Formula	Case	Functional	Remark	Result
sublimation Os2(C5Me5)2H4(s) → Os2(C5Me5)2H4(g)	molecular crystal, space group P2/c, 2 formula units per primitive cell	r2SCAN+rVV10//rev-vdW-DF2	the same calculation in rev-vdW-DF2 missed its lab check on differences between like compounds	static sublimation energy (no vibrations) 142.5 kJ/mol; sublimation enthalpy at 298 K 142.6 kJ/mol
solid V(S2CNEt2)3	molecular crystal, space group P21/c, 4 formula units per primitive cell	r2SCAN+rVV10//rev-vdW-DF2	the same calculation in rev-vdW-DF2 missed its lab check on differences between like compounds	static sublimation energy (no vibrations) 206.9 kJ/mol; sublimation enthalpy at 298 K (estimated as the static energy minus 2RT) 201.9 kJ/mol
solid Ti(C3H9SSi)2(C5H5)2 (C3H9SSi has SMILES C[Si](C)(C)[S-])	molecular crystal, space group P21/c, 8 formula units per primitive cell	r2SCAN-D4//rev-vdW-DF2	the same calculation in rev-vdW-DF2 missed its lab check on differences between like compounds	static sublimation energy (no vibrations) 120.6 kJ/mol; sublimation enthalpy at 298 K (estimated as the static energy minus 2RT) 115.6 kJ/mol; D4 dispersion part of the static sublimation energy 81.5 kJ/mol
solid Al(C9H15O2)3 (C9H15O2 has SMILES CCCCC(C(C)=O)=C(C)[O-])	molecular crystal, space group P-1, 2 formula units per primitive cell, hypothetical packing copied from the Co analogue	rev-vdW-DF2	this method missed its lab check on differences between like compounds; this functional's sublimation energies depend on the pseudopotentials	static sublimation energy (no vibrations) 201.1 kJ/mol; sublimation enthalpy at 298 K (estimated as the static energy minus 2RT) 196.1 kJ/mol; energy to separate the crystal into unrelaxed molecules 221.7 kJ/mol; energy change of a free molecule on relaxing from its shape in the crystal -20.6 kJ/mol
solid Ir(C12H15Si)(cod) (C12H15Si has SMILES C[Si](C)(C)[c-]1ccc2ccccc21)	molecular crystal, space group Pbca, 8 formula units per primitive cell, hypothetical packing copied from the Co analogue	r2SCAN-D4//rev-vdW-DF2	the same calculation in rev-vdW-DF2 missed its lab check on differences between like compounds	static sublimation energy (no vibrations) 117.5 kJ/mol; sublimation enthalpy at 298 K (estimated as the static energy minus 2RT) 112.5 kJ/mol; D4 dispersion part of the static sublimation energy 85.3 kJ/mol
solid Ti(C8H14NO2)2(OtBu)2 (C8H14NO2 has SMILES CC1(C)COC(C(C)(C)[O-])=N1)	molecular crystal, space group P21/c, 4 formula units per primitive cell, hypothetical packing copied from the Zr analogue, an ordered model of a disordered crystal	rev-vdW-DF2	this method missed its lab check on differences between like compounds; this functional's sublimation energies depend on the pseudopotentials	static sublimation energy (no vibrations) 135.3 kJ/mol; sublimation enthalpy at 298 K (estimated as the static energy minus 2RT) 130.4 kJ/mol; energy to separate the crystal into unrelaxed molecules 140.0 kJ/mol; energy change of a free molecule on relaxing from its shape in the crystal -4.7 kJ/mol
solid Os(C17H29)(CO)2H (C17H29 has SMILES CC(C)c1c[c-](C(C)C)c(C(C)C)c1C(C)C)	molecular crystal, space group C2/c, 4 formula units per primitive cell, hypothetical packing copied from the Ru analogue, an ordered model of a disordered crystal	rev-vdW-DF2	this method missed its lab check on differences between like compounds; this functional's sublimation energies depend on the pseudopotentials	static sublimation energy (no vibrations) 123.5 kJ/mol; sublimation enthalpy at 298 K 118.8 kJ/mol; energy to separate the crystal into unrelaxed molecules 132.2 kJ/mol; energy change of a free molecule on relaxing from its shape in the crystal -8.7 kJ/mol
solid OsOF5	molecular crystal, space group Pna21, 4 formula units per primitive cell	PBE0-D4//rev-vdW-DF2	the same calculation in rev-vdW-DF2 missed its lab check on differences between like compounds	static sublimation energy (no vibrations) 48.6 kJ/mol; sublimation enthalpy at 298 K 43.6 kJ/mol; D4 dispersion part of the static sublimation energy 48.2 kJ/mol
solid Os(C11H17)(C7H5F6) (C11H17 has SMILES CCc1c(C)c(C)[c-](C)c1C, C7H5F6 has SMILES C=C(C=C([CH2-])C(F)(F)F)C(F)(F)F)	molecular crystal, space group P21, 2 formula units per primitive cell, hypothetical packing copied from the Ru analogue	r2SCAN+rVV10//rev-vdW-DF2	the same calculation in rev-vdW-DF2 missed its lab check on differences between like compounds	static sublimation energy (no vibrations) 124.0 kJ/mol; sublimation enthalpy at 298 K (estimated as the static energy minus 2RT) 119.0 kJ/mol
solid Mn(C12H28NP2S2)2 (C12H28NP2S2 has SMILES CC(C)P(=S)(N=P([S-])(C(C)C)C(C)C)C(C)C)	molecular crystal, space group P-1, 2 formula units per primitive cell	rev-vdW-DF2	this method missed its lab check on differences between like compounds; this functional's sublimation energies depend on the pseudopotentials	static sublimation energy (no vibrations) 211.8 kJ/mol; sublimation enthalpy at 298 K (estimated as the static energy minus 2RT) 206.8 kJ/mol; energy to separate the crystal into unrelaxed molecules 222.2 kJ/mol; energy change of a free molecule on relaxing from its shape in the crystal -10.4 kJ/mol
solid Ti(C9H19O4Si2)2(OSiMe3)2 (C9H19O4Si2 has SMILES C[Si](C)(C)OC(=O)C=C([O-])O[Si](C)(C)C)	molecular crystal, space group C2/c, 2 formula units per primitive cell, hypothetical packing copied from the Zr analogue	r2SCAN-D4//rev-vdW-DF2	the same calculation in rev-vdW-DF2 missed its lab check on differences between like compounds	static sublimation energy (no vibrations) 121.1 kJ/mol; sublimation enthalpy at 298 K 117.1 kJ/mol; D4 dispersion part of the static sublimation energy 98.4 kJ/mol
solid Ni(C9H21Si2)2 (C9H21Si2 has SMILES C[Si](C)(C)C=C[CH-][Si](C)(C)C)	molecular crystal, space group P21/c, 4 formula units per primitive cell, an ordered model of a disordered crystal	rev-vdW-DF2	this method missed its lab check on differences between like compounds; this functional's sublimation energies depend on the pseudopotentials	static sublimation energy (no vibrations) 127.6 kJ/mol; sublimation enthalpy at 298 K (estimated as the static energy minus 2RT) 122.6 kJ/mol; energy to separate the crystal into unrelaxed molecules 131.6 kJ/mol; energy change of a free molecule on relaxing from its shape in the crystal -4.1 kJ/mol
solid C3H9B3Cl9N3Si3 (SMILES Cl[Si](Cl)(Cl)CB1NB(C[Si](Cl)(Cl)Cl)NB(C[Si](Cl)(Cl)Cl)N1)	molecular crystal, space group R3c, 2 formula units per primitive cell	PBE0-D4//rev-vdW-DF2	the same calculation in rev-vdW-DF2 missed its lab check on differences between like compounds	static sublimation energy (no vibrations) 150.1 kJ/mol; sublimation enthalpy at 298 K 145.8 kJ/mol; D4 dispersion part of the static sublimation energy 157.1 kJ/mol
solid Cr(C10H16Si)(CO)3 (C10H16Si has SMILES Cc1ccc([Si](C)(C)C)cc1)	molecular crystal, space group P21/c, 4 formula units per primitive cell	r2SCAN-D4//rev-vdW-DF2	the same calculation in rev-vdW-DF2 missed its lab check on differences between like compounds	static sublimation energy (no vibrations) 112.7 kJ/mol; sublimation enthalpy at 298 K (estimated as the static energy minus 2RT) 107.8 kJ/mol; D4 dispersion part of the static sublimation energy 65.2 kJ/mol
the sublimation 1/2 Os2(C5H4Me)2(CO)4(s) → OsC8H7O2(g)	molecular crystal, space group P21/c, 2 formula units per primitive cell, hypothetical packing copied from the Ru analogue	PBE0-D4//rev-vdW-DF2	the same calculation in rev-vdW-DF2 missed its lab check on differences between like compounds	static sublimation energy (no vibrations) 196.9 kJ/mol; sublimation enthalpy at 298 K 191.6 kJ/mol
sublimation 1/2 Fe2(C9H20N3)2(hmds)2(s) → FeC15H38N4Si2(g) (C9H20N3 has SMILES CCN(CC)C(=[N-])N(CC)CC)	molecular crystal, space group P-1, 2 formula units per primitive cell	r2SCAN+rVV10//rev-vdW-DF2	the same calculation in rev-vdW-DF2 missed its lab check on differences between like compounds; the crystal's bond lengths may be wrong, to judge by measurements	static sublimation energy (no vibrations) 252.6 kJ/mol; sublimation enthalpy at 298 K (estimated as the static energy minus 2RT) 247.6 kJ/mol
solid Hf(iPr-amd)2Cl2	molecular crystal, space group P21/c, 8 formula units per primitive cell, hypothetical packing copied from the Zr analogue	rev-vdW-DF2	this method missed its lab check on differences between like compounds; this functional's sublimation energies depend on the pseudopotentials	static sublimation energy (no vibrations) 140.1 kJ/mol; sublimation enthalpy at 298 K (estimated as the static energy minus 2RT) 135.2 kJ/mol; energy to separate the crystal into unrelaxed molecules 154.4 kJ/mol; energy change of a free molecule on relaxing from its shape in the crystal -14.3 kJ/mol
solid Cr(C2HF2N)(CO)5 (C2HF2N has SMILES [C-]#[N+]C(F)F)	molecular crystal, space group P-1, 2 formula units per primitive cell	r2SCAN-D4//rev-vdW-DF2	the same calculation in rev-vdW-DF2 missed its lab check on differences between like compounds	static sublimation energy (no vibrations) 92.8 kJ/mol; sublimation enthalpy at 298 K 86.9 kJ/mol; D4 dispersion part of the static sublimation energy 49.4 kJ/mol
solid Pb(C11H21Si2)2 (C11H21Si2 has SMILES C[Si](C)(C)c1cc[c-]([Si](C)(C)C)c1)	molecular crystal, space group P21/c, 4 formula units per primitive cell	PBE0-D4//rev-vdW-DF2	the same calculation in rev-vdW-DF2 missed its lab check on differences between like compounds	static sublimation energy (no vibrations) 135.1 kJ/mol; sublimation enthalpy at 298 K (estimated as the static energy minus 2RT) 130.1 kJ/mol; D4 dispersion part of the static sublimation energy 151.8 kJ/mol
solid W(C9H14Si)2 (C9H14Si has SMILES C[Si](C)(C)c1ccccc1)	molecular crystal, space group P212121, 4 formula units per primitive cell, hypothetical packing copied from the Cr analogue	rev-vdW-DF2	this method missed its lab check on differences between like compounds; this functional's sublimation energies depend on the pseudopotentials	static sublimation energy (no vibrations) 128.4 kJ/mol; sublimation enthalpy at 298 K (estimated as the static energy minus 2RT) 123.5 kJ/mol; energy to separate the crystal into unrelaxed molecules 134.3 kJ/mol; energy change of a free molecule on relaxing from its shape in the crystal -5.9 kJ/mol
sublimation Ga2(C7H16NO)2(tBu)4(s) → Ga2(C7H16NO)2(tBu)4(g) (C7H16NO has SMILES CC(C)(C)NCCC[O-])	molecular crystal, space group C2/c, 4 formula units per primitive cell, an ordered model of a disordered crystal	r2SCAN+rVV10//rev-vdW-DF2	the same calculation in rev-vdW-DF2 missed its lab check on differences between like compounds	static sublimation energy (no vibrations) 187.4 kJ/mol; sublimation enthalpy at 298 K (estimated as the static energy minus 2RT) 182.5 kJ/mol
solid Cu3(C11H24N3)2(NMe2) (C11H24N3 has SMILES CN(C)C(=NC(C)(C)C)[N-]C(C)(C)C)	molecular crystal, space group P21/c, 4 formula units per primitive cell	PBE0-D4//rev-vdW-DF2	the same calculation in rev-vdW-DF2 missed its lab check on differences between like compounds	static sublimation energy (no vibrations) 123.6 kJ/mol; sublimation enthalpy at 298 K (estimated as the static energy minus 2RT) 118.6 kJ/mol; D4 dispersion part of the static sublimation energy 155.1 kJ/mol
sublimation In2(hmds)4Cl2(s) → In2(hmds)4Cl2(g)	molecular crystal, space group P-1, 2 formula units per primitive cell	r2SCAN-D4//rev-vdW-DF2	the same calculation in rev-vdW-DF2 missed its lab check on differences between like compounds	static sublimation energy (no vibrations) 156.8 kJ/mol; sublimation enthalpy at 298 K (estimated as the static energy minus 2RT) 151.8 kJ/mol; D4 dispersion part of the static sublimation energy 130.0 kJ/mol
solid Cr(C12H20N)2 (C12H20N has SMILES CC(C)(C)c1ccc(C(C)(C)C)[n-]1)	molecular crystal, space group P-421c, 4 formula units per primitive cell	rev-vdW-DF2	this method missed its lab check on differences between like compounds; this functional's sublimation energies depend on the pseudopotentials	static sublimation energy (no vibrations) 133.0 kJ/mol; sublimation enthalpy at 298 K (estimated as the static energy minus 2RT) 128.1 kJ/mol; energy to separate the crystal into unrelaxed molecules 135.7 kJ/mol; energy change of a free molecule on relaxing from its shape in the crystal -2.7 kJ/mol
solid Al(C13H30N3S)(Me)2 (C13H30N3S has SMILES CC(C)(C)N=S(C)(=NC(C)(C)C)[N-]C(C)(C)C)	molecular crystal, space group P21/c, 8 formula units per primitive cell, an ordered model of a disordered crystal	PBE0-D4//rev-vdW-DF2	the same calculation in rev-vdW-DF2 missed its lab check on differences between like compounds	static sublimation energy (no vibrations) 94.7 kJ/mol; sublimation enthalpy at 298 K (estimated as the static energy minus 2RT) 89.7 kJ/mol; D4 dispersion part of the static sublimation energy 103.2 kJ/mol
sublimation Ti2(C7H17N2O)4O2(s) → Ti2(C7H17N2O)4O2(g) (C7H17N2O has SMILES CN(C)CC([O-])CN(C)C)	molecular crystal, space group C2/c, 2 formula units per primitive cell, an ordered model of a disordered crystal	rev-vdW-DF2	this method missed its lab check on differences between like compounds; this functional's sublimation energies depend on the pseudopotentials	static sublimation energy (no vibrations) 195.2 kJ/mol; sublimation enthalpy at 298 K (estimated as the static energy minus 2RT) 190.3 kJ/mol; energy to separate the crystal into unrelaxed molecules 210.9 kJ/mol; energy change of a free molecule on relaxing from its shape in the crystal -15.7 kJ/mol
solid Cr(C5H5)(allyl)(CO)2	molecular crystal, space group P21/c, 8 formula units per primitive cell, an ordered model of a disordered crystal	r2SCAN+rVV10//rev-vdW-DF2	the same calculation in rev-vdW-DF2 missed its lab check on differences between like compounds	static sublimation energy (no vibrations) 98.3 kJ/mol; sublimation enthalpy at 298 K 92.5 kJ/mol
solid C4N4S4Si (SMILES S=C=N[Si](N=C=S)(N=C=S)N=C=S)	molecular crystal, space group I41/a, 8 formula units per primitive cell	rev-vdW-DF2	this method missed its lab check on differences between like compounds; this functional's sublimation energies depend on the pseudopotentials	static sublimation energy (no vibrations) 111.5 kJ/mol; sublimation enthalpy at 298 K 107.3 kJ/mol; energy to separate the crystal into unrelaxed molecules 111.9 kJ/mol; energy change of a free molecule on relaxing from its shape in the crystal -0.4 kJ/mol
sublimation Ba2(C9H19N4)4(s) → Ba2(C9H19N4)4(g) (C9H19N4 has SMILES CC(=CC(C)=NN(C)C)[N-]N(C)C)	molecular crystal, space group P-1, 1 formula unit per primitive cell	r2SCAN-D4//rev-vdW-DF2	the same calculation in rev-vdW-DF2 missed its lab check on differences between like compounds	static sublimation energy (no vibrations) 201.0 kJ/mol; sublimation enthalpy at 298 K 197.7 kJ/mol; D4 dispersion part of the static sublimation energy 140.0 kJ/mol
sublimation Sr2(C9H19N4)4(s) → Sr2(C9H19N4)4(g) (C9H19N4 has SMILES CC(=CC(C)=NN(C)C)[N-]N(C)C)	molecular crystal, space group P21/c, 2 formula units per primitive cell	PBE0-D4//rev-vdW-DF2	the same calculation in rev-vdW-DF2 missed its lab check on differences between like compounds	static sublimation energy (no vibrations) 190.0 kJ/mol; sublimation enthalpy at 298 K (estimated as the static energy minus 2RT) 185.1 kJ/mol; D4 dispersion part of the static sublimation energy 222.6 kJ/mol